Calculated properties

RPBE gives the (001) MgV₁₀Cu₇ surface [No. 38] an adsorption energy of whole CO2 in RPBE of -0.71 eV.
RPBE gives the (0001) La₂Pd₆Si surface [No. 166] an adsorption energy of whole CO2 in RPBE of -0.32 eV.
RPBE predicts that the (110) surface of YPd2Sn [Fm-3m] has an adsorption energy of whole CO2 in RPBE of -1.28 eV.